Calculated properties

| Crystal | Space group | Functional | Result |
|---|---|---|---|
| C10H8N2O2S2Sn | P-1 | r2SCAN+rVV10 | sulfur 3p occupation number per atom 4.3; barycentre of the filled part of the S 3p band referenced to the valence band edge E_v -2.33 eV |
| YCo4Al | P-6m2 | r²SCAN | Y 4d projected DOS at the Fermi level (states/eV per Y atom) 0.34; Co 3d projected DOS at the Fermi level (states/eV per Co atom) 0.66; Al 3p projected DOS at the Fermi level (states/eV per Al atom) 0.32 |
| CsLaCu2P2 | P-3m1 | r²SCAN | E_f -0.82 eV atom⁻¹ |
| Ba2RhAgGa | P4/nmm | r²SCAN | average volume of barium atoms by Bader partitioning 33.3 Å³; average volume of rhodium atoms by Bader partitioning 22.4 Å³; average volume of silver atoms by Bader partitioning 45.0 Å³; average volume of gallium atoms by Bader partitioning 28.2 Å³ |
| Ni5Pt7 | Pmmm | r²SCAN | average volume of nickel atoms by Bader partitioning 10.8 Å³; average volume of platinum atoms by Bader partitioning 15.8 Å³ |
| In2Sn3S7 | P21/m | r²SCAN | bulk modulus B 39 GPa |
| VGeSi | P3_212 | r²SCAN | μ_0M_s 0.086 T; spin polarization at the Fermi level 26 % |
| Ca2AgGaF8 | Cmmm | r²SCAN | E_hull 51 meV per atom; cohesive energy per atom 4.66 eV atom⁻¹; density ρ 3.87 g cm⁻³ |